According to SOGGA11, a Pt dopant on a Cu site (Pt_Cu) (site 1 of 3) in tetragonal La2NiCu3Si4 (space group P-4m2) (1 in 9) has a density of states within about 0.4 eV of the Fermi level of 0.398 states/eV per atom.
At the SCAN+rVV10 level, UMoC2 (space group Pnma) shows a density of states within about 0.4 eV of the Fermi level of 0.911 states/eV per atom.